formula & case & functional & remark & result \\
\hline
CH3CH(CH3)OH* dissociation to CH3CH(CH2)OH* + H* at the (111) surface of platinum & - & r2SCAN+rVV10//rev-vdW-DF2 & not checked against measurements & ΔE_rxn (species adsorbed separately) -0.28 eV \\
amorphous Si3N4 with 4.3 NH2 and 4.3 NH per nm² & etch step (*N)2(*NH)SiF + HF(g) + NH3(g) → (*N)(*NH)SiF2 + *NH + NH3(g) (HF breaking the Si-N back bond (to *N), with NH3 as the proton's relay), at the Si that starts bonded to F at 1.61, N at 1.70, N at 1.78 and N at 1.82 Å, whose 1.78 Å bond breaks, 1.16 nm² cell & HSE06-D3(BJ)//r2SCAN+rVV10 & not checked against measurements; its edge-sharing tetrahedra may be unusually reactive; one patch of a glass that a learned potential made; one site of one small amorphous model; other bonds change too; the surface is metastable, as it has a lower form & ΔE_rxn with reactants and products at infinite separation -1.32 eV; relative energy of the adsorbed product state (separated reactants = 0) -1.57 eV \\
the reaction SiH3CH3* → SiH2CH3* + H* on Ni/Si-terminated NiSi(111) precovered with 2.6 PF3 per nm² & 1.16 nm² cell & optB88-vdW//rev-vdW-DF2 & not checked against measurements; the layer rearranges into a higher form than its reference, and a lower one may exist & ΔE_rxn (species adsorbed separately) -1.05 eV \\
CH3CHCH2* → CH2CHCH2* + H* on the Al-terminated Ni2Al3(10-11) surface & - & optB88-vdW//rev-vdW-DF2 & not checked against measurements & ΔE_rxn (species adsorbed separately) -0.14 eV \\
silicon-rich hydrogenated amorphous silicon nitride (SiN:H) with 13% H (modelled as Si52N56H16) & reaction Si-H + HBr → Si-Br + H2 of one molecule with one Si-H bond, at one 1.48 Å bond picked as typical, with the attacked Si bonded to 1 H, 2 N and 1 Si, and the leaving H to 1 Si & r2SCAN+rVV10 & this method missed its lab check on reaction energies; the glass is a bond-switching model & net reaction energy (zero at infinitely separated molecule and glass, byproduct evolved as free gas, exothermic negative) -0.12 eV \\
GeO2(110) (rutile, P4_2/mnm, clean surface) & etch step *OH + *OH → *O + H2O(g) (H2O forming from OH and a neighbouring OH; once the site has reacted with 2 HF), supercell cross-section 1.07 nm² & RPBE//r2SCAN+rVV10 & not checked against measurements; sensitive to the slab's thickness; the initial surface may have a lower form & energy of reaction to form the isolated products 2.14 eV; reaction energy to the adsorbed products, before desorption 1.13 eV \\
H-Ge(100) surface (2×1, 1 H on each dimer atom) & etch step (*Ge)2(*GeH)GeH + F2(g) → (*Ge)2(*GeH)GeF + HF(g) (F2 replacing H), supercell cross-section 1.28 nm² & r2SCAN+rVV10 & not checked against measurements; the molecule's second half may instead land elsewhere or escape & relative energy of the adsorbed product state (separated reactants = 0) -6.23 eV; desorption energy of the gas-phase product 0.21 eV \\
the reaction Ni(iPr-amd)* → Ni* + iPr-amd* on Al-terminated NiAl(100) & iPr-amd: N,N'-diisopropylacetamidinate & optB88-vdW//rev-vdW-DF2 & this method puts whole depositions too far uphill & ΔE_rxn (species adsorbed separately) -0.35 eV \\
Al(CH3)–I bond-breaking step Al(CH3)I* → Al(CH3)* + I* on Al-terminated D023-ZrAl3(110) & - & rev-vdW-DF2 & this method puts whole depositions too far uphill & ΔE_rxn (species adsorbed separately) -0.19 eV \\
the reaction CF3C(O)O* → CF2C(O)O* + F* on Ir(100) & - & rev-vdW-DF2 & not checked against measurements & ΔE_rxn (species adsorbed separately) -0.01 eV \\
the reaction MoBr2* → MoBr* + Br* on Mo(110) precovered with 6.2 Br per nm² & 1.12 nm² cell & rev-vdW-DF2 & this method puts whole depositions too far uphill; an adsorbed state may be short-lived & ΔE_rxn (species adsorbed separately) -0.85 eV \\
decomposition of adsorbed Al(CH3CH(CH2)CH3)2Cl to adsorbed Al(CH3CH(CH2)CH3)2 and adsorbed Cl on RuAl(110) terminated by both Al and Ru & - & optB88-vdW//rev-vdW-DF2 & this method puts whole depositions too far uphill & ΔE_rxn (species adsorbed separately) 0.20 eV \\
the reaction NH3* → NH2* + H* on Ru(0001) precovered with 6.9 CH3 per nm² & 1.02 nm² cell & rev-vdW-DF2 & not checked against measurements & ΔE_rxn (species adsorbed separately) 0.21 eV \\
elementary step NH3* + Cl* ⟶ NH2* + HCl* on Cl-precovered Rh(211) at 5.6 Cl per nm² & cell cross-section 1.07 nm^2 & RPBE//rev-vdW-DF2 & not checked against measurements & ΔE_rxn (species adsorbed separately) 1.15 eV \\
hydroxylated monoclinic HfO2(-111), with 2.3 terminal OH and 2.3 bridging OH per nm² & reaction O-H* + O-SiH(NMe2)2* → (O)2SiH(NMe2)* + HNMe2 (later ligand exchange; following O-H* + SiH(NMe2)3 → O-SiH(NMe2)2* + HNMe2; the grafted Si is bonded to one O of the surface), slab area 1.31 nm² per cell & r2SCAN+rVV10 & not checked against measurements; other bonds change too; the by-product is still bonded & reaction energy to the adsorbed products, before desorption 0.81 eV \\
Si(100)-2×1 slab with the dangling bond of every dimer atom saturated by one H & reaction Si-H* + InCl3 → Si-InCl2* + HCl (ligand exchange on a hydrogen-ended surface), slab area 1.18 nm² per cell & rev-vdW-DF2//r2SCAN+rVV10 & not checked against measurements; other bonds change too & reaction energy with reactants and products at infinite separation -0.08 eV; relative energy of the adsorbed product state before desorption (separated reactants = 0) -0.45 eV; desorption energy of the gas-phase product 0.37 eV \\
breakdown of CHCHCC already adsorbed on Si/Ti-terminated Ti5Si3(0001) into CHCC* and CH* & - & optB88-vdW//rev-vdW-DF2 & not checked against measurements; the program warned about an electronic state & ΔE_rxn (species adsorbed separately) -0.70 eV \\
otherwise hydrogen-terminated Ge(110) surface & reaction I* + H* → HI(g) (recombinative desorption) at two bonded surface atoms (Ge-I and Sn-H), periodic surface cell, 1.36 nm² & HSE06-D3(BJ)//r2SCAN+rVV10 & not checked against measurements & reaction energy ΔEr to the isolated products 2.08 eV; reaction energy to the adsorbed products, before desorption 1.55 eV; desorption energy of the gaseous product 0.53 eV \\
monolayer MoS2, with one top S in 16 missing & reaction ZnEt2 → ZnEt* + Et* (dissociative adsorption), 1.40 nm² cell & HSE06-D3(BJ)//r2SCAN+rVV10 & not checked against measurements; a structure isn't fully relaxed & E(product) − E(separated reactants) -0.01 eV \\
reaction Hf(CH3O)(MeCp)2(CH3)* → Hf(CH3O)(MeCp)(CH3)* + (MeCp)* on Si-terminated HfSi(210) (axes b < c < a) & - & optB88-vdW//rev-vdW-DF2 & this method puts whole depositions too far uphill & ΔE_rxn (species adsorbed separately) -1.06 eV \\
GeSe with an amorphous structure & reaction Ge-Se + HCl → Ge-Cl + H-Se of one molecule with one Ge-Se bond, at one Ge–Se bond (2.41 Å) chosen for its low-lying transition state, where the attacked Ge has 1 Se and 3 Ge neighbors and the leaving Se has 2 Ge neighbors and a bond angle of 113° & PBE0-D3(BJ) on r2SCAN+rVV10 geometries & the same calculation in r2SCAN+rVV10 missed its lab check on reaction energies; a learned potential made the glass; the attacked bond doesn't fully break & ΔE_rxn (vs. free molecule + empty glass, negative = favourable) 0.13 eV \\
reaction Cu(acac)2* → Cu(acac)* + acac* on Al/Cu-terminated θ-CuAl2(101) & acac: acetylacetonate & RPBE//rev-vdW-DF2 & this method puts whole depositions too far uphill & ΔE_rxn (species adsorbed separately) -0.81 eV \\
MoSi2(110) surface step CH3CHC(a) → CH2CHC(a) + H(a) (tetragonal phase, Mo/Si-terminated) & - & RPBE//rev-vdW-DF2 & not checked against measurements & ΔE_rxn (species adsorbed separately) 0.37 eV \\
cleavage of CH2CHCHCCH2* into CH2CCHCCH2* and H* on Al/Cu-terminated η2-CuAl(001) (setting with b shortest and a longest) & - & optB88-vdW//rev-vdW-DF2 & not checked against measurements & ΔE_rxn (species adsorbed separately) 0.58 eV \\